1. Al adatom on a C15 Al$_2$Lu(100) slab terminated by Lu atoms, lowest-energy termination, no surface reconstruction: PBEsol + transition-state theory with r2SCAN vibrations (remark: the same calculation in r2SCAN missed its lab check on pure metals' adatoms; this ideal face wouldn't be stable in equilibrium) log10 of the defect diffusion coefficient in cm²/s at 300 °C along the slower of two orthogonal surface directions -10.0, log10 of the smaller surface mass-transport diffusivity δD (cm³/s) of two orthogonal in-plane directions, at 100 °C for a crystal of stoichiometric composition -25.3, log10 of the smaller surface mass-transport diffusivity δD (cm³/s) of two orthogonal in-plane directions, at 300 °C for a crystal of stoichiometric composition -19.7, log10 of the smaller surface mass-transport diffusivity δD (cm³/s) of two orthogonal in-plane directions, at 400 °C for a crystal of stoichiometric composition -18.1
2. TaSi$_2$ (tantalum disilicide) in P6$_2$22, no. 180, V$_{\mathrm{Si}}$: r2SCAN + transition-state theory with r2SCAN vibrations (remark: this method missed its lab check on diffusion in compounds) log10 of the defect diffusivity in the basal plane in cm²/s at 300 °C -6.9
3. Al$_3$Zr (zirconium trialuminide) in Pm$\bar{3}$m, no. 221, Zr$_{\mathrm{i}}$: r2SCAN + transition-state theory with r2SCAN vibrations (remark: this method missed its lab check on diffusion in compounds) lg D of the migrating defect, D in cm² s⁻¹, 300 °C -18.4
4. NiSi in Pnma, interstitial Ni: RPBE + transition-state theory with r2SCAN vibrations (remark: the same calculation in r2SCAN missed its lab check on diffusion in compounds) base-10 logarithm of the a-axis defect diffusivity in cm²/s at 300 °C -18.0
5. Ni$_5$Al$_3$ in Cmmm, no. 65, Ni-Al divacancy, a < b setting: PBEsol + transition-state theory with r2SCAN vibrations (remark: the same calculation in r2SCAN missed its lab check on diffusion in compounds; a lower path may exist) lg D of the migrating defect in the [001] direction (c axis), D in cm² s⁻¹, 300 °C -12.5
6. Sc adatom on Al-terminated L12 Al3Sc(210), lowest-energy termination, no surface reconstruction: RPBE + transition-state theory with r2SCAN vibrations (remark: the same calculation in r2SCAN missed its lab check on pure metals' adatoms; uses lower magnetic states in which it wasn't relaxed; this ideal face wouldn't be stable in equilibrium) log10[D$_d$ (cm²/s)] along [001] at T = 300 °C -8.4
7. Ni adatom on Al/Ni-terminated D513 Ni2Al3(01-11), lowest-energy termination, no surface reconstruction: r2SCAN + transition-state theory with r2SCAN vibrations (remark: this method missed its lab check on pure metals' adatoms; a lower form of the defect may exist; uses lower magnetic states in which it wasn't relaxed; this ideal face wouldn't be stable in equilibrium) log10[D$_d$ (cm²/s)] along [100] at T = 300 °C -12.5, log10 of the surface mass-transport diffusivity δD (cm³/s) at 100 °C along [100], stoichiometric crystal -43.5, log10 of the surface mass-transport diffusivity δD (cm³/s) at 300 °C along [100], stoichiometric crystal -31.8, log10 of the surface mass-transport diffusivity δD (cm³/s) at 400 °C along [100], stoichiometric crystal -28.5
8. Si vacancy on Si-terminated fluorite CoSi2(311), lowest-energy termination, no surface reconstruction: RPBE + transition-state theory with r2SCAN vibrations (remark: the same calculation in r2SCAN missed its lab check on pure metals' adatoms; the vibrations may not be converged with the k-points; this ideal face wouldn't be stable in equilibrium) log10[D$_d$ (cm²/s)] along [0$\bar{1}$1] at T = 300 °C -7.0, log10 of the surface mass-transport diffusivity δD (cm³/s) at 100 °C along [0$\bar{1}$1], stoichiometric crystal -20.8, log10 of the surface mass-transport diffusivity δD (cm³/s) at 300 °C along [0$\bar{1}$1], stoichiometric crystal -17.6, log10 of the surface mass-transport diffusivity δD (cm³/s) at 400 °C along [0$\bar{1}$1], stoichiometric crystal -16.7
9. Ti$_5$Si$_3$ (pentatitanium trisilicide) in P6$_3$/mcm, no. 193, V$_{\mathrm{Ti}}$: RPBE + transition-state theory with r2SCAN vibrations (remark: the same calculation in r2SCAN missed its lab check on diffusion in compounds) lg D of the migrating defect in the [001] direction (c axis), D in cm² s⁻¹, 300 °C -14.7
10. Zr$_2$Si (dizirconium silicide) in I4/mcm, no. 140, Zr on Si's site paired with one Si vacancy: PBEsol + transition-state theory with r2SCAN vibrations (remark: the same calculation in r2SCAN missed its lab check on diffusion in compounds) lg D of the migrating defect in the [001] direction (c axis), D in cm² s⁻¹, 300 °C -20.3
11. Ru$_2$Si in Pnma, no. 62, V$_{\mathrm{Ru}}$: RPBE + transition-state theory with r2SCAN vibrations (remark: the same calculation in r2SCAN missed its lab check on diffusion in compounds) base-10 logarithm of the a-axis defect diffusivity in cm²/s at 300 °C -16.2
12. CuAl in C2/m, no. 12, V$_{\mathrm{Al}}$, beta = 125°: RPBE + transition-state theory with r2SCAN vibrations (remark: the same calculation in r2SCAN missed its lab check on diffusion in compounds; its lowest form is Cu vacancy plus Cu on Al's site) base-10 logarithm of the a-axis defect diffusivity in cm²/s at 300 °C -9.6
13. Y adatom on Al-terminated D019 Al3Y(10-11), lowest-energy termination, no surface reconstruction: r2SCAN + transition-state theory with r2SCAN vibrations (remark: this method missed its lab check on pure metals' adatoms; its lowest form is Y on Al's site plus Al adatom; uses lower magnetic states in which it wasn't relaxed; this ideal face wouldn't be stable in equilibrium) log10[D$_d$ (cm²/s)] along [010] at T = 300 °C -8.3, log10 of the surface mass-transport diffusivity δD (cm³/s) at 100 °C along [010], stoichiometric crystal -38.1, log10 of the surface mass-transport diffusivity δD (cm³/s) at 300 °C along [010], stoichiometric crystal -27.7, log10 of the surface mass-transport diffusivity δD (cm³/s) at 400 °C along [010], stoichiometric crystal -24.8
14. Al$_3$Ni in Pnma, no. 62, Al$_{\mathrm{i}}$: r2SCAN + transition-state theory with r2SCAN vibrations (remark: this method missed its lab check on diffusion in compounds; its lowest form is Al on Ni's site plus Ni interstitial) base-10 logarithm of the a-axis defect diffusivity in cm²/s at 300 °C -7.7
15. Al$_2$Ca in Fd$\bar{3}$m, no. 227, V$_{\mathrm{Al}}$: r2SCAN + transition-state theory with r2SCAN vibrations (remark: this method missed its lab check on diffusion in compounds) lg D of the migrating defect, D in cm² s⁻¹, 300 °C -9.5
16. Al3Ta in I4/mmm, interstitial Al, D022 structure: PBEsol + transition-state theory with r2SCAN vibrations (remark: the same calculation in r2SCAN missed its lab check on diffusion in compounds) log10 of the defect diffusivity in the basal plane in cm²/s at 300 °C -11.5
17. CaSi (calcium monosilicide) in Cmcm, no. 63, Ca$_{\mathrm{i}}$: r2SCAN + transition-state theory with r2SCAN vibrations (remark: this method missed its lab check on diffusion in compounds; uses lower magnetic states in which it wasn't relaxed) base-10 logarithm of the a-axis defect diffusivity in cm²/s at 300 °C -8.4
18. Rh$_2$Si in Pnma, no. 62, Si$_{\mathrm{i}}$: RPBE + transition-state theory with r2SCAN vibrations (remark: the same calculation in r2SCAN missed its lab check on diffusion in compounds) lg D of the migrating defect in the [001] direction (c axis), D in cm² s⁻¹, 300 °C -10.2
19. Al$_2$Ti in Cmmm, no. 65, V$_{\mathrm{Al}}$, a < b setting: PBEsol + transition-state theory with r2SCAN vibrations (remark: the same calculation in r2SCAN missed its lab check on diffusion in compounds) base-10 logarithm of the a-axis defect diffusivity in cm²/s at 300 °C -11.0
20. RhAl (rhodium aluminide) in Pm$\bar{3}$m, no. 221, Rh-Al divacancy: RPBE + transition-state theory with r2SCAN vibrations (remark: the same calculation in r2SCAN missed its lab check on diffusion in compounds) lg D of the migrating defect, D in cm² s⁻¹, 300 °C -17.6
21. LaSi2 in I41/amd, interstitial Si: r2SCAN + transition-state theory with r2SCAN vibrations (remark: this method missed its lab check on diffusion in compounds; a lower path may exist) lg D of the migrating defect in the [001] direction (c axis), D in cm² s⁻¹, 300 °C -7.0
22. IrAl in Pm$\bar{3}$m, no. 221, Ir-Al divacancy: RPBE + transition-state theory with r2SCAN vibrations (remark: the same calculation in r2SCAN missed its lab check on diffusion in compounds; a lower path may exist) lg D of the migrating defect, D in cm² s⁻¹, 300 °C -23.4
23. the Lu vacancy on Lu-terminated CrB-type LuSi(010), ideal cut, lowest-energy termination: PBEsol + transition-state theory with r2SCAN vibrations (remark: the same calculation in r2SCAN missed its lab check on pure metals' adatoms; uses lower magnetic states in which it wasn't relaxed; this ideal face wouldn't be stable in equilibrium) log10[D$_d$ (cm²/s)] along [001] at T = 300 °C -27.2, log10 of the surface mass-transport diffusivity δD (cm³/s) at 100 °C along [001], stoichiometric crystal -56.3, log10 of the surface mass-transport diffusivity δD (cm³/s) at 300 °C along [001], stoichiometric crystal -39.9, log10 of the surface mass-transport diffusivity δD (cm³/s) at 400 °C along [001], stoichiometric crystal -35.3
24. single Si adatom on the Si-terminated (111) surface of C54-TiSi$_2$, ideal cut, with a the shortest axis and c the longest: PBEsol + transition-state theory with r2SCAN vibrations (remark: the same calculation in r2SCAN missed its lab check on pure metals' adatoms; another, rearranged cut of this plane is lower; the path runs obliquely to this direction) log10 D of the defect itself, not weighted by its concentration, in cm²/s at 300 °C across [$\bar{1}$10] -6.4, decimal logarithm of the thickness-weighted surface mass diffusivity δD in cm³/s at 100 °C, across [$\bar{1}$10], in the stoichiometric crystal -22.1, decimal logarithm of the thickness-weighted surface mass diffusivity δD in cm³/s at 300 °C, across [$\bar{1}$10], in the stoichiometric crystal -17.9, decimal logarithm of the thickness-weighted surface mass diffusivity δD in cm³/s at 400 °C, across [$\bar{1}$10], in the stoichiometric crystal -16.7